Calculations on a surface Zr atom (bonded to 6 O, and to Cl of the adsorbate; 1.7 Å below the adsorbate-free surface's top heavy atom) beside reacted HfCp2Cl2 (split into C10H10ClHf (on O) and Cl (on Zr)) on hydroxylated monoclinic ZrO2(-111), with 4.5 bridging OH per nm² (coverage 0.75 per nm²) with r2SCAN ΔSCF on r2SCAN+rVV10 geometries (remark: its lab check passed, but had no case like this; its calibration, in a metal, may not carry over; other products may be lower; less sure for a transition metal in a compound) yield a core-level Zr 3d5/2 binding energy (from the vacuum level of the adsorbate-free surface, calibrated to one measured line) of 186.21 eV.

Calculations on a Zr atom (bonded to 4 Cl, and to 3 O of the surface) of intact adsorbed ZrCl4 on hydroxylated MgO(111) (13.1 bridging OH/nm²) (θ = 1.09 nm⁻²) with PBEsol ΔSCF on r2SCAN+rVV10 geometries (remark: its lab check passed, but had no case like this; its calibration, in a metal, may not carry over; less sure for a transition metal in a compound) yield a core-level Zr 3d5/2 binding energy (from the vacuum level of the adsorbate-free surface, calibrated to one measured line) of 184.61 eV.

With PBEsol ΔSCF on r2SCAN+rVV10 geometries, we obtain for a Zr atom (in C6H18N3Zr; bonded to 3 N, and to 2 O of the surface) of the adsorbed product of the step O-H* + Zr(NMe2)4 → O-Zr(NMe2)3* + HNMe2 on hydroxylated wurtzite ZnO(10-10) with 3.0 terminal OH, 3.0 bridging OH and 3.0 H2O per nm² (θ = 0.75 nm⁻²) (remark: its lab check passed, but had no case like this; its calibration, in a metal, may not carry over; the product may have lower forms; less sure for a transition metal in a compound) a core-level Zr 3d5/2 binding energy (from the vacuum level of the adsorbate-free surface, calibrated to one measured line) of 184.71 eV.

With HSE06 ΔSCF on r2SCAN+rVV10 geometries, we obtain for a Zr atom (bonded to 4 N, and to F of the surface) of intact adsorbed Zr(NMe2)4 on α-cristobalite SiO2(101) with 4.9 F per nm² (coverage 0.61 per nm²) (remark: its lab check passed, but had no case like this; its calibration, in a metal, may not carry over; at best metastable, as a reacted form is lower; less sure for a transition metal in a compound) a core-level Zr 3d5/2 binding energy (from the vacuum level of the adsorbate-free surface, calibrated to one measured line) of 186.44 eV.